Simulation summary

We ran HSE06 hybrid DFT on Hg substituting for Zn in KZnP in P-6m2 (4.17% Hg) and found that its calculated largest gap near EF is 1.450 eV and its calculated energy gap between occupied and unoccupied states is 1.450 eV.
When Ga2InPd8 in #71 is calculated with r2SCAN meta-GGA, the a-axis lattice constant is 4.072 Å, the lattice parameter b is 6.883 Å, the unit-cell parameter c is 12.19 Å, the mass density is 10.75 g/cc, the mean nearest-neighbour distance is 2.618 Å and the shortest interatomic contact is 2.556 Å.
When a neutral O interstitial (O_i) in RuI3 in #193 (24-atom cell) is calculated with HSE03 (remark: doubtful: the cells may differ in a second way, such as a distortion that only some of them made, so their differences needn't come from the stated change), the N(E) within ~0.4 eV of EF is 0.166 states/eV per atom.
We ran DFT-LDA on a (10-10) film of VRbBr3 (about 13 Å thick, with Cs for the outermost Rb) and found that its net magnetization is 0.6 μB/atom.
When Al2InIr3 in #123 is calculated with r2SCAN meta-GGA, the calculated band gap is 0.0 eV.
We ran HSE06 hybrid DFT on In incorporated on the Pd sublattice (InPd) in Al5PdY in #123 (1 in 4) and found that its substitution energy E_sub is 4.4 eV.
We ran BEEF-vdW on the (11-20) face of TiLiTe2 in #164 (9.7 Å film) (remark: doubtful: it includes the strain energy of another functional's geometry) and found that its surface energy γ is 0.4 J/m2.
We ran HSE06 hybrid DFT on a neutral La-site vacancy (VLa) (site 3 of 5) in InY3La12 in #123 (32-atom cell, from the pure elements) (remark: doubtful: it includes the strain energy of another functional's geometry) and found that its formation energy is 1.1 eV.
We ran HSE06 hybrid DFT on the (11-20) face of NiPd2Co2 in #160 (7.8 Å film) (remark: doubtful: it includes the strain energy of another functional's geometry) and found that its surface energy γ is 1.2 J/m2.
We ran rMS-RPBEl on vanadium incorporated on the Al sublattice in L21 AlRu2Nb (1 in 8) and found that its N(E) within ~0.4 eV of EF is 0.142 states/eV per atom, its spin polarization near the Fermi level is 33.83 %, its net spin magnetization integrated over the cell is 1.692 Bohr magnetons and its largest local magnetic moment (spin contribution) is 1.337 Bohr magnetons.
When a sheet of V2PtSe6 in #12 (2 layers) is calculated with rVV10, the cleavage energy is 0.5 J/m2.
When Cu incorporated on the Hg sublattice (CuHg) in HgPbBaO2Br2 in #8 (1 in 4) is calculated with r2SCAN meta-GGA, the a-axis lattice constant is 11.95 Å, the lattice parameter b is 4.148 Å, the unit-cell parameter c is 8.270 Å, the average distance from the impurity site to the 2 nearest atoms is 1.845 Å and the relative change in volume per atom is -1.573 %.
When a neutral K vacancy in KNaSmNbO5 in P4/nmm (36-atom cell, from the pure elements) is calculated with MACE-MPA-0 (machine-learned potential), the formation energy is 2.2 eV.
When the (010) face of GaY3Se2 in #71 (8.6 Å film) is calculated with HSE06 hybrid DFT, the N(E) within ~0.2 eV of EF is 0.272 states/eV per atom.
When Ga10AgLa2 in #12 is calculated with HSE06 hybrid DFT (remark: doubtful: it includes the strain energy of another functional's geometry), the formation energy from the elements is -0.4 eV/atom.
When Mn substituting for Cu in Cu2FeSnS4 in I-42m (1 in 8) is calculated with PBEsol+DMFT (remark: not the ground state), the max. long-lived d moment (PM state) is 4.748 Bohr magnetons and the maximum instantaneous local moment of a d shell is 4.775 Bohr magnetons.
When WV2TiSi2 in #6 is calculated with r2SCAN meta-GGA, the bulk elastic modulus is 193 GPa.
When Se incorporated on the S sublattice (SeS) in Sc4S in #166 (1 in 7) is calculated with r2SCAN+SOC, the N(E) within ~0.4 eV of EF is 1.263 states/eV per atom.
When Br incorporated on the Cl sublattice (BrCl) in TiInTl2Cl6 in #148 (1 in 18) is calculated with r2SCAN meta-GGA, the net spin magnetization integrated over the cell is 3 Bohr magnetons and the largest local magnetic moment (spin contribution) is 0.867 Bohr magnetons.
When a (10-10) film of AuCu5 (about 12 Å thick ({11-20} on the underlying hexagonal axes), with Ni for the outermost Cu) is calculated with DFT (PBEsol), the work function φ is 4.7 eV.
When neutral Ga on the Mg site (GaMg) (next to 3 Ga, 4 Mg and 4 Pt) in GaPt2Mg4Si in #187 (32-atom cell) is calculated with M11-L, the N(E) within ~0.4 eV of EF is 0.190 states/eV per atom.
When the (100) face of Fe4YAs2 in #136 (3.6 Å film) is calculated with HSE06 hybrid DFT, the net magnetization is 1.6 μB/atom.
We ran PBEsol+DMFT on neutral Rh on the Ga site (RhGa) (8-fold site) in Ga3Rh4Cr in #166 (32-atom cell) and found that its max. long-lived d moment (PM state) is 3.650 Bohr magnetons and its maximum instantaneous local moment of a d shell is 3.848 Bohr magnetons.
When In2Pt5Rh in #55 is calculated with SCAN, the N(E) within ~0.4 eV of EF is 0.697 states/eV per atom.
We ran DFT (PBEsol) on Mg3Se2Te in #8 and found that its Voigt–Reuss–Hill shear modulus is 13.73 GPa, its Hill Young's modulus EH is 37.24 GPa, its ν (Hill average) is 0.356, its longitudinal sound speed in the polycrystalline material is 4.196 km/s, its polycrystalline shear wave velocity is 1.983 km/s and its Debye temperature from elastic constants is 217.7 K.
We ran DFT (PBEsol) on the (100) surface of Mg4PdAl in I422 (6.7 Å film) (remark: doubtful) and found that its N(E) within ~0.2 eV of EF is 0.447 states/eV per atom.
When Hf incorporated on the Sc sublattice (HfSc) (site 4 of 4) in AlSc4YN6 in #6 (1 in 16) is calculated with r2SCAN meta-GGA, the a-axis lattice constant is 4.579 Å, the lattice parameter b is 4.549 Å, the unit-cell parameter c is 7.062 Å, the average distance from the impurity site to the 6 nearest atoms is 2.226 Å and the relative change in volume per atom is 0.293 %.
When InBiSe3 in #62 is calculated with HSE06 hybrid DFT, the calculated Eg (direct) is 2.119 eV.
We ran DFT (PBEsol) on a neutral Ta-site vacancy (VTa) (site 3 of 3) in MoTa3 in #2 (32-atom cell) and found that its N(E) within ~0.4 eV of EF is 1.010 states/eV per atom.
When neutral Y on the Mg site (YMg) (next to 10 Mg, 1 Mn and 1 Y) in MnYMg14 in #187 (32-atom cell, from the pure elements) is calculated with BEEF-vdW (remark: doubtful: it includes the strain energy of another functional's geometry), the formation energy is 0.0 eV.
We ran HSE06 hybrid DFT on Mg substituting for Si in Ni3Si in Pm-3m (1 in 8) and found that its N(E) within ~0.4 eV of EF is 0.523 states/eV per atom.
We ran r2SCAN meta-GGA on Bi incorporated on the Hf sublattice (BiHf) in NbZr5Hf2N8 in #10 (1 in 4) and found that its a-axis lattice constant is 6.520 Å, its lattice parameter b is 4.580 Å, its unit-cell parameter c is 7.267 Å, its average distance from the impurity site to the 6 nearest atoms is 2.401 Å and its relative change in volume per atom is 2.683 %.